Computed values

| crystal | case | theory | shortest O–Cu interatomic distance [angstrom] | Bader charge qB of the O impurity [e] | grain boundary expansion relative to the clean boundary, measured along the boundary normal [angstrom] |
|---|---|---|---|---|---|
| O solute at the Σ13(510)[001] symmetric tilt grain boundary of fcc Cu | interstitial, 1.02 solute atoms per nm² | DFT-r2SCAN | 1.94 | -1.15 | 0.07 |